At the r2SCAN with spin–orbit coupling level, BiTeSe in C2/m (remark: The undoped crystal's own electrons and holes change the coefficient by 10 μV/K or more up to 10¹⁹ per cm³ at 300 K, up to 10²⁰ at 600 K and up to 10²⁰ at 900 K, and the second set's often at heavier doping and lower temperature too. Those values, of which some even have their sign reversed, hang on the gap, and on giving electrons and holes the same relaxation time. r2SCAN usually makes a gap too narrow. HSE06 gives these bands a gap of 0.04 eV) shows an undoped Seebeck coefficient at 300 K in the density-of-states scattering model of -6 uV/K, an undoped Seebeck coefficient at 600 K in the density-of-states scattering model of -51 uV/K and an undoped Seebeck coefficient at 900 K in the density-of-states scattering model of -75 uV/K.